First-principles data

At the the RPA on a reaction (on r²SCAN's orbitals) level, trigonal Mo₂SeS₃ in P3m1 (reaction: uptake_O2) shows an energy given off on taking up O2 by the RPA of 3.74 eV per molecule.
At the the RPA on a reaction (on r²SCAN's orbitals) level, trigonal Mo₂Te₃Se in P3m1 shows an energy given off on taking up O2 by the RPA of 4.94 eV per molecule.